transition-state theory with Eckart tunneling on ωB97M-V//ωB97X-D3(BJ) run on the gas-phase protolysis MoOCl3 + N2H4 → MoO(NH2NH)Cl2 + HCl (remark: this method missed its lab check on rates; overstated, as the saddle lies below the reactants) finished: log10 of the high-pressure-limit rate constant (cm³ molecule⁻¹ s⁻¹) at 100 °C = -12.1, log10 of the high-pressure-limit rate constant (cm³ molecule⁻¹ s⁻¹) at 200 °C = -12.8, log10 of the high-pressure-limit rate constant (cm³ molecule⁻¹ s⁻¹) at 300 °C = -13.2, log10 of the high-pressure-limit rate constant (cm³ molecule⁻¹ s⁻¹) at 400 °C = -13.5
transition-state theory with Eckart tunneling on ωB97M-V//ωB97X-D3(BJ) run on the gas-phase protolysis Si(OCH3)4 + HBr → SiBr(OCH3)3 + CH3OH (remark: this method missed its lab check on rates) finished: log10 of the high-pressure-limit rate constant (cm³ molecule⁻¹ s⁻¹) at 100 °C = -24.2, log10 of the high-pressure-limit rate constant (cm³ molecule⁻¹ s⁻¹) at 200 °C = -22.0, log10 of the high-pressure-limit rate constant (cm³ molecule⁻¹ s⁻¹) at 300 °C = -20.5, log10 of the high-pressure-limit rate constant (cm³ molecule⁻¹ s⁻¹) at 400 °C = -19.4
transition-state theory with Eckart tunneling on PW6B95-D3(BJ)//ωB97X-D3(BJ) run on gas-phase abstraction Sc(Me-amd)3 + H → Sc(CH3NC(CH2)NCH3)(Me-amd)2 + H2, Me-amd: N,N'-dimethylacetamidinate (remark: not checked against measurements) finished: log10 of the high-pressure-limit rate constant (cm³ molecule⁻¹ s⁻¹) at 100 °C = -13.8, log10 of the high-pressure-limit rate constant (cm³ molecule⁻¹ s⁻¹) at 200 °C = -13.2, log10 of the high-pressure-limit rate constant (cm³ molecule⁻¹ s⁻¹) at 300 °C = -12.7, log10 of the high-pressure-limit rate constant (cm³ molecule⁻¹ s⁻¹) at 400 °C = -12.4
transition-state theory with Eckart tunneling on r2SCAN-D4//ωB97X-D3(BJ) run on the gas-phase protolysis SiCl(CH3)3 + CH3CH2OH → SiCl(CH3)2(OCH2CH3) + CH4 (remark: the same calculation in ωB97M-V missed its lab check on rates) finished: log10 of the high-pressure-limit rate constant (cm³ molecule⁻¹ s⁻¹) at 100 °C = -35.2, log10 of the high-pressure-limit rate constant (cm³ molecule⁻¹ s⁻¹) at 200 °C = -31.0, log10 of the high-pressure-limit rate constant (cm³ molecule⁻¹ s⁻¹) at 300 °C = -28.2, log10 of the high-pressure-limit rate constant (cm³ molecule⁻¹ s⁻¹) at 400 °C = -26.2
transition-state theory with Eckart tunneling on PW6B95-D3(BJ)//ωB97X-D3(BJ) run on the gas-phase reaction HfCl4 + Si(OH)3(Si(OH)3) → Hf(Si(OH)3)Cl3 + SiCl(OH)3, second reactant: a molecular model of an oxygen vacancy, which is an Si-Si bond; surface modeled: silica (remark: not checked against measurements; the pair has a much lower bound form, so the molecule may stay on the site instead; another of the model's groups binds in the highest saddle, which may lie too low; a lower saddle may exist; the pair may be trapped as a complex) finished: log10 of the high-pressure-limit rate constant (cm³ molecule⁻¹ s⁻¹) at 100 °C = -22.8, log10 of the high-pressure-limit rate constant (cm³ molecule⁻¹ s⁻¹) at 200 °C = -21.4, log10 of the high-pressure-limit rate constant (cm³ molecule⁻¹ s⁻¹) at 300 °C = -20.4, log10 of the high-pressure-limit rate constant (cm³ molecule⁻¹ s⁻¹) at 400 °C = -19.7
transition-state theory with Eckart tunneling on ωB97M-V//ωB97X-D3(BJ) run on gas-phase ligand exchange RhCl3 + Si(CH3)3(N(CH3)2) → Rh(N(CH3)2)Cl2 + SiCl(CH3)3 (remark: not checked against measurements; in ωB97M-V at 300 °C it's limited by collisions, so only an upper bound; a ground state's spin is unsure; needs a change of spin, so may be far slower; overstated, as the saddle lies below the reactants) finished: log10 k (k in cm³ molecule⁻¹ s⁻¹, 100 °C, singlet path, high-pressure limit) = -9.6, log10 k (k in cm³ molecule⁻¹ s⁻¹, 200 °C, singlet path, high-pressure limit) = -9.5, log10 k (k in cm³ molecule⁻¹ s⁻¹, 300 °C, singlet path, high-pressure limit) = -9.6, log10 k (k in cm³ molecule⁻¹ s⁻¹, 400 °C, singlet path, high-pressure limit) = -10.1
transition-state theory with Eckart tunneling on r2SCAN-D4//ωB97X-D3(BJ) run on gas-phase ligand exchange ScCl3 + Si(CH3)3(N(CH3)2) → Sc(N(CH3)2)Cl2 + SiCl(CH3)3 (remark: not checked against measurements; overstated, as the saddle lies below the reactants; the pair may be trapped as a complex) finished: log10 of the high-pressure-limit rate constant (cm³ molecule⁻¹ s⁻¹) at 100 °C = -17.7, log10 of the high-pressure-limit rate constant (cm³ molecule⁻¹ s⁻¹) at 200 °C = -17.4, log10 of the high-pressure-limit rate constant (cm³ molecule⁻¹ s⁻¹) at 300 °C = -17.2, log10 of the high-pressure-limit rate constant (cm³ molecule⁻¹ s⁻¹) at 400 °C = -17.0
transition-state theory with Eckart tunneling on PW6B95-D3(BJ)//ωB97X-D3(BJ) run on the gas-phase abstraction Cu(P(CH3)3)Cp + H → Cu(P(CH2)(CH3)2)Cp + H2 (remark: not checked against measurements) finished: log10 of the high-pressure-limit rate constant (cm³ molecule⁻¹ s⁻¹) at 100 °C = -13.8, log10 of the high-pressure-limit rate constant (cm³ molecule⁻¹ s⁻¹) at 200 °C = -13.2, log10 of the high-pressure-limit rate constant (cm³ molecule⁻¹ s⁻¹) at 300 °C = -12.7, log10 of the high-pressure-limit rate constant (cm³ molecule⁻¹ s⁻¹) at 400 °C = -12.4
transition-state theory with Eckart tunneling on ωB97M-V//ωB97X-D3(BJ) run on gas-phase conversion of SiF(OCH3)3 to Si(OCH3)4 via protonolysis by CH3OH with release of HF (remark: this method missed its lab check on rates) finished: log10 of the high-pressure-limit rate constant (cm³ molecule⁻¹ s⁻¹) at 100 °C = -27.8, log10 of the high-pressure-limit rate constant (cm³ molecule⁻¹ s⁻¹) at 200 °C = -25.1, log10 of the high-pressure-limit rate constant (cm³ molecule⁻¹ s⁻¹) at 300 °C = -23.3, log10 of the high-pressure-limit rate constant (cm³ molecule⁻¹ s⁻¹) at 400 °C = -22.0
transition-state theory with Eckart tunneling on CCSD(T)//ωB97X-D3(BJ) run on homogeneous gas reaction WOF4 + SiF2 → WO(SiF3)F3 (bond insertion) (remark: the same calculation in ωB97M-V missed its lab check on rates; overstated, as the saddle lies below the reactants; may be far slower at low pressure; its basis overbinds saddles with such heavy atoms, so the barrier is probably too low) finished: log10 of the high-pressure-limit rate constant (cm³ molecule⁻¹ s⁻¹) at 100 °C = -14.0, log10 of the high-pressure-limit rate constant (cm³ molecule⁻¹ s⁻¹) at 200 °C = -14.1, log10 of the high-pressure-limit rate constant (cm³ molecule⁻¹ s⁻¹) at 300 °C = -14.1, log10 of the high-pressure-limit rate constant (cm³ molecule⁻¹ s⁻¹) at 400 °C = -14.1
transition-state theory with Eckart tunneling on PW6B95-D3(BJ)//ωB97X-D3(BJ) run on gas-phase ligand exchange MoHCp(CO)3 + SiH3N(CH3)2 → Mo(N(CH3)2)Cp(CO)3 + SiH4 (remark: not checked against measurements; part of the path wasn't followed, so the barrier may be higher) finished: log10 of the high-pressure-limit rate constant (cm³ molecule⁻¹ s⁻¹) at 100 °C = -49.4, log10 of the high-pressure-limit rate constant (cm³ molecule⁻¹ s⁻¹) at 200 °C = -42.4, log10 of the high-pressure-limit rate constant (cm³ molecule⁻¹ s⁻¹) at 300 °C = -37.8, log10 of the high-pressure-limit rate constant (cm³ molecule⁻¹ s⁻¹) at 400 °C = -34.6
transition-state theory with Eckart tunneling on PW6B95-D3(BJ)//ωB97X-D3(BJ) run on MoCl3 + SiCl4 abstraction channel of the gas-phase MoCl4 + SiCl3 reaction (remark: not checked against measurements; overstated, as the saddle lies below the reactants) finished: log10 of the high-pressure-limit rate constant (cm³ molecule⁻¹ s⁻¹) at 100 °C = -13.1, log10 of the high-pressure-limit rate constant (cm³ molecule⁻¹ s⁻¹) at 200 °C = -13.6, log10 of the high-pressure-limit rate constant (cm³ molecule⁻¹ s⁻¹) at 300 °C = -13.9, log10 of the high-pressure-limit rate constant (cm³ molecule⁻¹ s⁻¹) at 400 °C = -14.1
transition-state theory with Eckart tunneling on r2SCAN-D4//ωB97X-D3(BJ) run on gas-phase oxidative addition CuCp + CH3OH → CuH(CH3O)Cp (remark: the same calculation in ωB97M-V missed its lab check on rates; may be far slower at low pressure) finished: log10 of the high-pressure-limit rate constant (cm³ molecule⁻¹ s⁻¹) at 100 °C = -13.9, log10 of the high-pressure-limit rate constant (cm³ molecule⁻¹ s⁻¹) at 200 °C = -13.8, log10 of the high-pressure-limit rate constant (cm³ molecule⁻¹ s⁻¹) at 300 °C = -13.7, log10 of the high-pressure-limit rate constant (cm³ molecule⁻¹ s⁻¹) at 400 °C = -13.6
transition-state theory with Eckart tunneling on PBE0-D3(BJ)//ωB97X-D3(BJ) run on the gas-phase ligand exchange Mo((CH3)3CN)2(N(CH3)2)2 + SiH2Cl2 → MoH((CH3)3CN)2(N(CH3)2) + SiHCl2N(CH3)2 (remark: not checked against measurements; overstated, as the saddle lies below the reactants) finished: log10 of the high-pressure-limit rate constant (cm³ molecule⁻¹ s⁻¹) at 100 °C = -16.2, log10 of the high-pressure-limit rate constant (cm³ molecule⁻¹ s⁻¹) at 200 °C = -16.5, log10 of the high-pressure-limit rate constant (cm³ molecule⁻¹ s⁻¹) at 300 °C = -16.6, log10 of the high-pressure-limit rate constant (cm³ molecule⁻¹ s⁻¹) at 400 °C = -16.7
transition-state theory with Eckart tunneling on CCSD(T)//ωB97X-D3(BJ) run on the gas-phase abstraction Cu(Me-amd) + H → Cu(CH3NC(CH3)NCH2) + H2, Me-amd: N,N'-dimethylacetamidinate (remark: not checked against measurements; in ωB97M-V at 300 °C it's limited by collisions, so only an upper bound; overstated, as the saddle lies below the reactants; its basis overbinds saddles with such heavy atoms, so the barrier is probably too low) finished: log10 of the high-pressure-limit rate constant (cm³ molecule⁻¹ s⁻¹) at 100 °C = -8.7, log10 of the high-pressure-limit rate constant (cm³ molecule⁻¹ s⁻¹) at 200 °C = -8.6, log10 of the high-pressure-limit rate constant (cm³ molecule⁻¹ s⁻¹) at 300 °C = -8.6, log10 of the high-pressure-limit rate constant (cm³ molecule⁻¹ s⁻¹) at 400 °C = -8.5
transition-state theory with Eckart tunneling on PBE0-D3(BJ)//ωB97X-D3(BJ) run on BCl(CH2CH3)2 + Zn(C2H5)2 → B(CH2CH3)3 + Zn(C2H5)Cl (gas-phase ligand exchange) (remark: not checked against measurements; overstated, as the saddle lies below the reactants) finished: log10 of the high-pressure-limit rate constant (cm³ molecule⁻¹ s⁻¹) at 100 °C = -17.0, log10 of the high-pressure-limit rate constant (cm³ molecule⁻¹ s⁻¹) at 200 °C = -16.9, log10 of the high-pressure-limit rate constant (cm³ molecule⁻¹ s⁻¹) at 300 °C = -16.7, log10 of the high-pressure-limit rate constant (cm³ molecule⁻¹ s⁻¹) at 400 °C = -16.6
transition-state theory with Eckart tunneling on PW6B95-D3(BJ)//ωB97X-D3(BJ) run on TiBr4 + Ga(CH3)3 → Ti(CH3)Br3 + Ga(CH3)2Br (gas-phase ligand exchange) (remark: not checked against measurements) finished: log10 of the high-pressure-limit rate constant (cm³ molecule⁻¹ s⁻¹) at 100 °C = -16.2, log10 of the high-pressure-limit rate constant (cm³ molecule⁻¹ s⁻¹) at 200 °C = -15.9, log10 of the high-pressure-limit rate constant (cm³ molecule⁻¹ s⁻¹) at 300 °C = -15.7, log10 of the high-pressure-limit rate constant (cm³ molecule⁻¹ s⁻¹) at 400 °C = -15.6
transition-state theory with Eckart tunneling on r2SCAN-D4//ωB97X-D3(BJ) run on gas-phase conversion of Hf(CH3O)Cl3 to Hf(CH3O)2Cl2 via protonolysis by CH3OH with release of HCl (remark: the same calculation in ωB97M-V missed its lab check on rates) finished: log10 of the high-pressure-limit rate constant (cm³ molecule⁻¹ s⁻¹) at 100 °C = -14.2, log10 of the high-pressure-limit rate constant (cm³ molecule⁻¹ s⁻¹) at 200 °C = -14.2, log10 of the high-pressure-limit rate constant (cm³ molecule⁻¹ s⁻¹) at 300 °C = -14.1, log10 of the high-pressure-limit rate constant (cm³ molecule⁻¹ s⁻¹) at 400 °C = -14.1
transition-state theory with Eckart tunneling on ωB97M-V//ωB97X-D3(BJ) (ωB97X-V for some structures) run on gas-phase conversion of WCl6 to W(CH3CH2O)Cl5 via protonolysis by CH3CH2OH with release of HCl (remark: this method missed its lab check on rates; part of the path wasn't followed, so the barrier may be higher) finished: log10 of the high-pressure-limit rate constant (cm³ molecule⁻¹ s⁻¹) at 100 °C = -22.4, log10 of the high-pressure-limit rate constant (cm³ molecule⁻¹ s⁻¹) at 200 °C = -20.7, log10 of the high-pressure-limit rate constant (cm³ molecule⁻¹ s⁻¹) at 300 °C = -19.5, log10 of the high-pressure-limit rate constant (cm³ molecule⁻¹ s⁻¹) at 400 °C = -18.6
transition-state theory with Eckart tunneling on PW6B95-D3(BJ)//ωB97X-D3(BJ) run on gas-phase abstraction Al(CH3CH(CH3)O)(CH3)2 + CF3 → Al(CH3CH(CH2)O)(CH3)2 + CHF3 finished: log10 of the high-pressure-limit rate constant (cm³ molecule⁻¹ s⁻¹) at 100 °C = -18.2, log10 of the high-pressure-limit rate constant (cm³ molecule⁻¹ s⁻¹) at 200 °C = -17.7, log10 of the high-pressure-limit rate constant (cm³ molecule⁻¹ s⁻¹) at 300 °C = -17.3, log10 of the high-pressure-limit rate constant (cm³ molecule⁻¹ s⁻¹) at 400 °C = -16.9
transition-state theory with Eckart tunneling on PBE0-D3(BJ)//ωB97X-D3(BJ) run on gas-phase conversion of MoO(CH3O)2Cl2 to MoO(CH3O)3Cl via protonolysis by CH3OH with release of HCl (remark: the same calculation in ωB97M-V missed its lab check on rates) finished: log10 of the high-pressure-limit rate constant (cm³ molecule⁻¹ s⁻¹) at 100 °C = -14.3, log10 of the high-pressure-limit rate constant (cm³ molecule⁻¹ s⁻¹) at 200 °C = -14.3, log10 of the high-pressure-limit rate constant (cm³ molecule⁻¹ s⁻¹) at 300 °C = -14.3, log10 of the high-pressure-limit rate constant (cm³ molecule⁻¹ s⁻¹) at 400 °C = -14.3
transition-state theory with Eckart tunneling on r2SCAN-D4//ωB97X-D3(BJ) run on NiCl + GeH3Cl abstraction channel of the gas-phase NiCl2 + GeH3 reaction (remark: not checked against measurements; in ωB97M-V at 300 °C it's limited by collisions, so only an upper bound; overstated, as the saddle lies below the reactants) finished: log10 of the high-pressure-limit rate constant (cm³ molecule⁻¹ s⁻¹) at 100 °C = -10.1, log10 of the high-pressure-limit rate constant (cm³ molecule⁻¹ s⁻¹) at 200 °C = -10.0, log10 of the high-pressure-limit rate constant (cm³ molecule⁻¹ s⁻¹) at 300 °C = -9.9, log10 of the high-pressure-limit rate constant (cm³ molecule⁻¹ s⁻¹) at 400 °C = -9.8
transition-state theory with Eckart tunneling on r2SCAN-D4//ωB97X-D3(BJ) run on gas-phase reaction Ru(C2H5)Cp(CO)2 + C6H5OH → Ru(OC6H5)Cp(CO)2 + C2H6, second reactant: a molecular model of a phenolic hydroxyl; surface modeled: an oxidised carbon mask, or a resist (remark: not checked against measurements) finished: log10 of the high-pressure-limit rate constant (cm³ molecule⁻¹ s⁻¹) at 100 °C = -34.0, log10 of the high-pressure-limit rate constant (cm³ molecule⁻¹ s⁻¹) at 200 °C = -30.3, log10 of the high-pressure-limit rate constant (cm³ molecule⁻¹ s⁻¹) at 300 °C = -27.8, log10 of the high-pressure-limit rate constant (cm³ molecule⁻¹ s⁻¹) at 400 °C = -26.0
transition-state theory with Eckart tunneling on PW6B95-D3(BJ)//ωB97X-D3(BJ) run on gas-phase conversion of AlH(CH3)(NH2) to AlH(NH2)2 via protonolysis by NH3 with release of CH4 (remark: the same calculation in ωB97M-V missed its lab check on rates) finished: log10 of the high-pressure-limit rate constant (cm³ molecule⁻¹ s⁻¹) at 100 °C = -18.4, log10 of the high-pressure-limit rate constant (cm³ molecule⁻¹ s⁻¹) at 200 °C = -17.3, log10 of the high-pressure-limit rate constant (cm³ molecule⁻¹ s⁻¹) at 300 °C = -16.6, log10 of the high-pressure-limit rate constant (cm³ molecule⁻¹ s⁻¹) at 400 °C = -16.0
transition-state theory with Eckart tunneling on CCSD(T)//ωB97X-D3(BJ) run on the gas-phase protolysis SiH2Cl2 + CH3C(O)OH → SiHCl2OC(CH3)(O) + H2 (remark: the same calculation in ωB97M-V missed its lab check on rates) finished: log10 of the high-pressure-limit rate constant (cm³ molecule⁻¹ s⁻¹) at 100 °C = -26.7, log10 of the high-pressure-limit rate constant (cm³ molecule⁻¹ s⁻¹) at 200 °C = -24.3, log10 of the high-pressure-limit rate constant (cm³ molecule⁻¹ s⁻¹) at 300 °C = -22.7, log10 of the high-pressure-limit rate constant (cm³ molecule⁻¹ s⁻¹) at 400 °C = -21.6
transition-state theory with Eckart tunneling on PW6B95-D3(BJ)//ωB97X-D3(BJ) run on the gas-phase ligand exchange WH(CH3)5 + SiH4 → WH2(CH3)4 + SiH3CH3 (remark: not checked against measurements) finished: log10 of the high-pressure-limit rate constant (cm³ molecule⁻¹ s⁻¹) at 100 °C = -18.9, log10 of the high-pressure-limit rate constant (cm³ molecule⁻¹ s⁻¹) at 200 °C = -18.0, log10 of the high-pressure-limit rate constant (cm³ molecule⁻¹ s⁻¹) at 300 °C = -17.4, log10 of the high-pressure-limit rate constant (cm³ molecule⁻¹ s⁻¹) at 400 °C = -16.9
transition-state theory with Eckart tunneling on r2SCAN-D4//ωB97X-D3(BJ) run on CoCl2 + SiH2I2 → CoClI + SiH2ClI (gas-phase ligand exchange) (remark: not checked against measurements) finished: log10 of the high-pressure-limit rate constant (cm³ molecule⁻¹ s⁻¹) at 100 °C = -15.7, log10 of the high-pressure-limit rate constant (cm³ molecule⁻¹ s⁻¹) at 200 °C = -15.3, log10 of the high-pressure-limit rate constant (cm³ molecule⁻¹ s⁻¹) at 300 °C = -15.1, log10 of the high-pressure-limit rate constant (cm³ molecule⁻¹ s⁻¹) at 400 °C = -14.9
transition-state theory with Eckart tunneling on PW6B95-D3(BJ)//ωB97X-D3(BJ) run on gas-phase reaction HfCpCl3 + cyclo[OSiH2OSiH2OSiH2OSiH2] → Hf(OSiH2OSiH2OSiH2OSiH2(cyclo[CHCHCHCHCH]))Cl3, second reactant: a molecular model of a siloxane ring of four Si; surface modeled: silica (remark: not checked against measurements; another of the model's groups binds in the highest saddle, which may lie too low) finished: log10 of the high-pressure-limit rate constant (cm³ molecule⁻¹ s⁻¹) at 100 °C = -37.5, log10 of the high-pressure-limit rate constant (cm³ molecule⁻¹ s⁻¹) at 200 °C = -33.2, log10 of the high-pressure-limit rate constant (cm³ molecule⁻¹ s⁻¹) at 300 °C = -30.3, log10 of the high-pressure-limit rate constant (cm³ molecule⁻¹ s⁻¹) at 400 °C = -28.2
transition-state theory with Eckart tunneling on r2SCAN-D4//ωB97X-D3(BJ) run on gas-phase conversion of SiH3OCH3 to SiH4 via protonolysis by H2 with release of CH3OH (remark: the same calculation in ωB97M-V missed its lab check on rates) finished: log10 of the high-pressure-limit rate constant (cm³ molecule⁻¹ s⁻¹) at 100 °C = -39.9, log10 of the high-pressure-limit rate constant (cm³ molecule⁻¹ s⁻¹) at 200 °C = -34.1, log10 of the high-pressure-limit rate constant (cm³ molecule⁻¹ s⁻¹) at 300 °C = -30.2, log10 of the high-pressure-limit rate constant (cm³ molecule⁻¹ s⁻¹) at 400 °C = -27.4
transition-state theory with Eckart tunneling on PW6B95-D3(BJ)//ωB97X-D3(BJ) run on gas-phase conversion of RuF5 to RuF4I via protonolysis by HI with release of HF (remark: the same calculation in ωB97M-V missed its lab check on rates; in ωB97M-V at 300 °C it's limited by collisions, so only an upper bound; overstated, as the saddle lies below the reactants) finished: log10 of the high-pressure-limit rate constant (cm³ molecule⁻¹ s⁻¹) at 100 °C = -9.6, log10 of the high-pressure-limit rate constant (cm³ molecule⁻¹ s⁻¹) at 200 °C = -9.6, log10 of the high-pressure-limit rate constant (cm³ molecule⁻¹ s⁻¹) at 300 °C = -9.6, log10 of the high-pressure-limit rate constant (cm³ molecule⁻¹ s⁻¹) at 400 °C = -9.7
transition-state theory with Eckart tunneling on ωB97M-V//ωB97X-D3(BJ) run on ZrF4 + SiH(CH3)3 → ZrHF3 + SiF(CH3)3 (gas-phase ligand exchange) (remark: not checked against measurements) finished: log10 of the high-pressure-limit rate constant (cm³ molecule⁻¹ s⁻¹) at 100 °C = -25.6, log10 of the high-pressure-limit rate constant (cm³ molecule⁻¹ s⁻¹) at 200 °C = -23.2, log10 of the high-pressure-limit rate constant (cm³ molecule⁻¹ s⁻¹) at 300 °C = -21.7, log10 of the high-pressure-limit rate constant (cm³ molecule⁻¹ s⁻¹) at 400 °C = -20.5
transition-state theory with Eckart tunneling on CCSD(T)//ωB97X-D3(BJ) run on the gas-phase ligand exchange WOCl4 + GeH4 → WH(O)Cl3 + GeH3Cl (remark: not checked against measurements; part of the path wasn't followed, so the barrier may be higher; its basis overbinds saddles with such heavy atoms, so the barrier is probably too low) finished: log10 of the high-pressure-limit rate constant (cm³ molecule⁻¹ s⁻¹) at 100 °C = -26.4, log10 of the high-pressure-limit rate constant (cm³ molecule⁻¹ s⁻¹) at 200 °C = -23.6, log10 of the high-pressure-limit rate constant (cm³ molecule⁻¹ s⁻¹) at 300 °C = -21.7, log10 of the high-pressure-limit rate constant (cm³ molecule⁻¹ s⁻¹) at 400 °C = -20.4